DFT results

| Compound | Case | Method | Remark | Result |
|---|---|---|---|---|
| the reaction CO* → C* + O* on Al/Cu-terminated η2-CuAl(001) (axes b < c < a) | - | harmonic transition-state theory on rev-vdW-DF2 | this method missed its lab check on barriers; the surface itself rearranges | decadic logarithm of the forward rate coefficient in s⁻¹ at 200 °C 2.1; decadic logarithm of the forward rate coefficient in s⁻¹ at 300 °C 3.7; decadic logarithm of the forward rate coefficient in s⁻¹ at 400 °C 4.8; log10 of the reverse rate constant in s⁻¹ at 300 °C, per site at unit coverages -2.7; log10 of the reactive sticking coefficient at 300 °C -5.2 |
| W(001)/Hf0.5Zr0.5O2 (orthorhombic)/W(001) + 6.0 O/nm² | W atom (bonded to 1 H at 1.87 Å, 2 O at 2.03 to 2.08 Å and 6 W at 2.72 to 3.27 Å; bonded to the added H; in the electrode's outer plane that the polarization points away from) at interstitial H (0.9 Å outside the electrode's outer plane that the polarization points away from) in a stack | LAK ΔSCF on r2SCAN geometries | atoms' shifts narrowly missed their lab check; one small model of the interface; the stack has a lower, rebuilt form | W 4f7/2 XPS peak position in binding energy (E_F = 0, calibrated to one measured peak) 31.57 eV; W 4f XPS peak shift on the binding-energy scale, measured from the mean position inside the defect-free electrode 0.54 eV |
| SiH2Cl2* scission to SiH2Cl* + Cl* on Si-terminated IrSi (011) (axis convention b < a < c) precovered by 7.6 Si nm⁻² | 1.57 nm² surface supercell | harmonic transition-state theory on rev-vdW-DF2 | this method missed its lab check on clean surfaces' barriers; the surface itself rearranges | log10 of the reverse rate constant in s⁻¹ at 300 °C, per site at unit coverages 0.3 |
| acac loss from adsorbed Ir(acac)(CO)2, giving Ir(CO)2* and acac*, over Ir(211) at a precoverage of 7.7 NH per nm² | 1.82 nm² cell, acac: acetylacetonate | rev-vdW-DF2 | this method missed its lab check on clean surfaces' barriers; it may split as it lands | activation energy from the adsorbed reactant 0.33 eV |